CdMoN2 in P63mc | RPA@r2SCAN | ΔH$_{f}$: -0.1 eV per atom
SrY$_{2}$S$_{3}$ in No. 164, P$\bar{3}$m1 configuration 1 prior to optimization | r2SCAN-L | ΔH$_{f}$: -2.2 eV per atom
AuSnBi in No. 70 | DFT (r2SCAN) (remark: doubtful: it includes the strain energy of another functional's geometry) | ΔH$_{f}$: 0.1 eV per atom
Ti$_{2}$VPd$_{12}$ in No. 87 | DFT (PBEsol) | ΔH$_{f}$: -0.4 eV per atom
Ba$_{4}$RhP in No. 12 | MACE-MPA-0 (machine-learned potential) | ΔH$_{f}$: -0.5 eV per atom
SrTlO$_{6}$Cl in No. 149 | MS2 (remark: doubtful: it includes the strain energy of another functional's geometry) | ΔH$_{f}$: -0.4 eV per atom
SrCuF$_{4}$ in No. 140 | SevenNet-0 (machine-learned potential) | ΔH$_{f}$: -2.7 eV per atom
MoPb$_{3}$S$_{6}$Se$_{2}$ in No. 12 | DFT (PBEsol) | ΔH$_{f}$: -0.1 eV per atom
HfPt$_{8}$ in No. 139 | MACE-MPA-0 (machine-learned potential) | ΔH$_{f}$: -0.5 eV per atom
AuSn$_{2}$Bi in No. 11 | PET-OMat-S (machine-learned potential) | ΔH$_{f}$: 0.0 eV per atom
La4Pd3Rh in P-1, P1 order with 50% unlike pairs | PET-MAD-S 1.6 (machine-learned potential) | ΔH$_{f}$: -0.9 eV per atom
Cs$_{2}$AuRhF$_{6}$ in No. 225 | WC | ΔH$_{f}$: -2.0 eV per atom
AlYAg$_{2}$ in No. 225 | PET-OMAD-S (machine-learned potential) | ΔH$_{f}$: -0.4 eV per atom
CoNi$_{3}$Cu$_{4}$ in No. 160 | MACE-MPA-0 (machine-learned potential) | ΔH$_{f}$: 0.0 eV per atom
MoCr$_{4}$Ga in No. 216 | r2SCAN+rVV10 | ΔH$_{f}$: 0.2 eV per atom
Li3NbO4 in P2/c | DFT (r2SCAN) | ΔH$_{f}$: -2.7 eV per atom
MoPdTe$_{4}$ in No. 8 | rev-vdW-DF2 | ΔH$_{f}$: -0.2 eV per atom
NbIr$_{2}$Al in No. 225 | hybrid DFT (HSE06) (remark: doubtful: it includes the strain energy of another functional's geometry) | ΔH$_{f}$: -0.7 eV per atom
Cu$_{4}$In$_{3}$Sn$_{3}$ in No. 156 | PET-OMat-S (machine-learned potential) | ΔH$_{f}$: 0.0 eV per atom
Mo$_{2}$AuSe$_{4}$ in No. 227 | hybrid DFT (HSE06) (remark: not the ground state) | ΔH$_{f}$: -0.3 eV per atom
ordered Hf$_{0.75}$Zr$_{0.25}$S$_{0.5}$Se$_{1.5}$ in No. 156 | r2SCAN+D3(BJ) | ΔH$_{f}$: -1.6 eV per atom
V$_{6}$C$_{3}$P in No. 146 | vdW-DF-C09 (remark: doubtful: it includes the strain energy of another functional's geometry) | ΔH$_{f}$: -0.5 eV per atom
FeCo$_{2}$Ni in No. 139 | PET-OMat-S (machine-learned potential) | ΔH$_{f}$: 0.0 eV per atom
Ca$_{4}$Ni$_{4}$Pb in No. 12 | hybrid DFT (HSE06) | ΔH$_{f}$: -0.2 eV per atom
FeNi$_{2}$Te$_{4}$ in No. 12 | DFT (r2SCAN) (remark: doubtful: it includes the strain energy of another functional's geometry) | ΔH$_{f}$: -0.1 eV per atom
BSe in No. 216 | PET-OMat-S (machine-learned potential) (remark: doubtful: it includes the strain energy of another functional's geometry) | ΔH$_{f}$: 0.9 eV per atom
Mg$_{3}$Y$_{3}$AgCuZn in No. 174 | DFT (PBEsol) | ΔH$_{f}$: -0.3 eV per atom
ordered SnPtS$_{3}$Te$_{0.5}$Se$_{0.5}$ in No. 1 | DFT (LDA) (remark: doubtful: it includes the strain energy of another functional's geometry) | ΔH$_{f}$: -0.6 eV per atom
Hf2PdSi2 in P4/mbm | revTPSS (remark: doubtful: it includes the strain energy of another functional's geometry) | ΔH$_{f}$: -1.0 eV per atom
SbGaCl$_{6}$ in No. 148 | DFT (r2SCAN) | ΔH$_{f}$: -1.0 eV per atom
HgPb$_{4}$Se$_{4}$Te in No. 107 | DFT (r2SCAN) | ΔH$_{f}$: -0.5 eV per atom
HgS in P3m1 | BEEF-vdW (remark: doubtful: it includes the strain energy of another functional's geometry) | ΔH$_{f}$: 0.0 eV per atom [measured: HgS (phase not stated): formation enthalpy -58.2 kJ/mol (298 K)]